With r2SCAN+rVV10, we obtain for YB (space group Cmcm) a bulk modulus B_0 of 72 GPa. With DFT-r2SCAN, we obtain for Ca2LuRuO6 (space group P21/c) a bulk modulus B_0 of 160 GPa. Calculations on TaNi2TeSe (space group Pnma) with r2SCAN+rVV10 yield a bulk modulus B_0 of 56 GPa. With DFT-r2SCAN, we obtain for CoNi3 (space group Imm2) a bulk modulus B_0 of 222 GPa.